Calculated properties

1. Ge(100)-(2×1), with one Cl on each dimer atom, recoil ejection of GeCl from the surface, kick along the outward normal to the group GeCl as a whole, which has 3 Ge-Ge bonds to the surface and whose Ge lies 2.03 Å below the highest atom, 1.28 nm² cell at 0 K, one trajectory after a recoil of 6.496 eV: r²SCAN molecular dynamics greatest force pulling the GeCl back 3.54 eV/Å, rise of the GeCl at the greatest force 1.03 Å, angle of its flight from the normal (as the GeCl comes clear) 15 degrees, kinetic energy of its lateral motion (as the GeCl comes clear) 0.04 eV, kinetic energy of its rotation and vibration (as the GeCl comes clear) 0.16 eV, kinetic energy of the slab (as the GeCl comes clear) 0.71 eV